r2SCAN meta-GGA run on trigonal ditantalum nitride (P-31m, No. 162), F trapped at a vacancy of N, most favorable of the nonequivalent N sites, F surrounded by 4 Ta and 2 N, counting the cost of creating the vacancy, chemical potentials of F from gaseous F2 and of N from its elemental phase (remark: not checked against measurements) finished: solution energy E_sol excluding zero-point energy = 2.00 eV, ZPE-corrected solution energy = 2.06 eV
RPBE on rescaled r²SCAN geometries run on cubic titanium carbide (Fm-3m, No. 225), B trapped at a vacancy of C, B–Ti coordination number 6, E_f(V_C) included, reference states: rhombohedral α-B and elemental C (remark: not checked against measurements) finished: solution energy E_sol excluding zero-point energy = 1.13 eV
r2SCAN meta-GGA run on additional silicon atom in the amorphous Ta4N5 matrix, optimized from starting points in the largest free-volume pockets, avg. over sites (remark: not checked against measurements; a learned potential made the glass; the glass settled further at some sites) finished: E_sol vs. bulk Si = 0.55 eV
HSE06 on r²SCAN geometries run on additional molybdenum atom in the amorphous Ta2O5 matrix, charge state +4, EF at midgap, averaged over the lowest-energy site of each cell (remark: not checked against measurements; a learned potential made the glass) finished: dissolution energy with respect to a free Mo atom = -7.75 eV
r2SCAN meta-GGA run on additional ruthenium atom in the amorphous NbN matrix, optimized from starting points in the largest free-volume pockets, avg. over sites (remark: not checked against measurements; a learned potential made the glass; the glass settled further at some sites) finished: E_sol vs. bulk Ru = 0.50 eV
PBEsol on r²SCAN geometries run on hexagonal zirconium (P63/mmc, No. 194), substitutional Mo (Mo_Zr) (remark: not checked against measurements) finished: impurity formation energy of Mo with μ_Mo = E_bulk(Mo) = 1.13 eV
PBEsol on r²SCAN geometries run on an extra Cu atom in organosilicate glass (SiCOH) with two methyl groups to three Si, charge 0, mean over cells' lowest sites (remark: not checked against measurements; the glass is a bond-switching model) finished: E_sol vs. bulk Cu = 3.60 eV, dissolution energy with respect to a free Cu atom = -0.48 eV
r²SCAN+rVV10 run on sp²-bonded a-BN, one Cl2 molecule, lowest-energy site in one cell, centered 3.04 Å from the nearest atom of the pristine glass, shortest contact Cl–B 3.05 Å (remark: not checked against measurements; the glass is a bond-switching model; for the intact gas, which may also react with the glass) finished: ΔE_sol (free gas → dissolved state, negative if exothermic) = -0.62 eV, E_sol(with ZPE) − E_sol(without ZPE) = 0.03 eV
PBEsol on rescaled r²SCAN geometries run on orthorhombic dinickel silicide (Pnma, No. 62), F trapped at a vacancy of Ni, the lowest of the inequivalent Ni sites, F next to 1 Si, including the vacancy's formation, F taken from HF with release of H2, removed Ni referred to the pure element (remark: not checked against measurements) finished: solution energy E_sol excluding zero-point energy = 3.31 eV, impurity solution energy after r2SCAN zero-point correction = 3.25 eV
PBEsol on rescaled r²SCAN geometries run on cubic nickel monoaluminide (Pm-3m, No. 221), O at an interstitial site (O_i), O at its most stable position, relative to O2 gas (remark: not checked against measurements) finished: solution energy E_sol excluding zero-point energy = -0.63 eV, impurity solution energy after r2SCAN zero-point correction = -0.58 eV
r²SCAN+rVV10 run on amorphous Y2O3, one H2O molecule, at one cell's lowest site, centred 2.17 Å from the nearest atom of the undisturbed glass, closest contact H to O 1.32 Å (remark: not checked against measurements; a learned potential made the glass; for the intact gas, which may also react with the glass) finished: ΔE_sol (free gas → dissolved state, negative if exothermic) = 0.32 eV, E_sol(with ZPE) − E_sol(without ZPE) = 0.08 eV
r²SCAN+rVV10 on r²SCAN geometries run on additional magnesium atom in the amorphous LaAlO3 matrix, charge state +2, EF at midgap, averaged over the lowest-energy site of each cell (remark: not checked against measurements; a learned potential made the glass) finished: E_sol vs. bulk Mg = -2.91 eV, dissolution energy with respect to a free Mg atom = -4.73 eV
RPBE on r²SCAN geometries run on orthorhombic molybdenum mononitride (Pnma, No. 62), Ni at the N position (Ni_N), element-rich limits at μi = μi(pure element) or where a vacancy formation energy reaches zero, other compounds neglected (remark: not checked against measurements; the perfect host can distort, which makes this less sure) finished: defect formation energy of dissolved Ni, Mo-rich chemical potentials, bulk Ni reference = 2.81 eV, defect formation energy of dissolved Ni, N-rich chemical potentials, bulk Ni reference = 3.25 eV
PBEsol on r²SCAN geometries run on additional ruthenium atom in the amorphous Cu50Ta50 matrix, optimized from starting points in the largest free-volume pockets, avg. over sites (remark: not checked against measurements; a learned potential made the glass) finished: E_sol vs. bulk Ru = 0.22 eV
PBEsol on r²SCAN geometries run on an extra Al atom in amorphous Ti47N33O20, relaxed from the largest voids, mean over sites (remark: not checked against measurements; a learned potential made the glass) finished: E_sol vs. bulk Al = -0.14 eV
r2SCAN meta-GGA run on additional copper atom in the amorphous HfSiO4 matrix, charge state -1, EF at midgap, averaged over the lowest-energy site of each cell (remark: not checked against measurements; a learned potential made the glass) finished: E_sol vs. bulk Cu = 3.11 eV, dissolution energy with respect to a free Cu atom = -0.78 eV